First-principles data

An Ar_i center in tetragonal Cu3AsTe4 in I-42m was studied in r²SCAN+rVV10 (remark: with the framework broken), where its binding energy of one added Ar atom equals -2.56 eV.
Within r2SCAN meta-GGA, an Ar_i center in orthorhombic Hf5Ge4 in Pnma is found to have a binding energy of one added Ar atom of -7.47 eV, a volume that one added Ar atom takes up of 21.9 Å³ and a change of the cell's net moment with one Ar atom added of 0.00 μB.
Interstitial Ar in Mn3Sn2Ge in P6/mmm was studied in r2SCAN meta-GGA, where its binding energy of one added Ar atom equals -3.83 eV, its volume that one added Ar atom takes up equals 19.3 Å³ and its change of the cell's net moment with one Ar atom added equals 2.39 μB.
An Ar_i center in tetragonal Ag2BeSnTe4 in I-42m was studied in r²SCAN+rVV10 (remark: with the framework broken), where its binding energy of one added Ar atom equals -2.03 eV.
Within r2SCAN meta-GGA, an Ar_i center in orthorhombic Sc2ZrN3 in Immm is found to have a binding energy of one added Ar atom of -12.28 eV, a volume that one added Ar atom takes up of 27.1 Å³ and a change of the cell's net moment with one Ar atom added of 0.00 μB.
An Ar_i center in cubic ScHf6N8 in Fm-3m was studied in r2SCAN meta-GGA, where its binding energy of one added Ar atom equals -6.62 eV, its volume that one added Ar atom takes up equals 12.6 Å³ and its change of the cell's net moment with one Ar atom added equals 0.00 μB.
Within r2SCAN meta-GGA, interstitial Ar in Ni2B in I4/mcm (remark: with the framework broken) is found to have a binding energy of one added Ar atom of -12.21 eV.
Within r2SCAN meta-GGA, interstitial Ar in W7Mo in Im-3m is found to have a binding energy of one added Ar atom of -14.65 eV, a volume that one added Ar atom takes up of 20.9 Å³ and a change of the cell's net moment with one Ar atom added of 0.00 μB.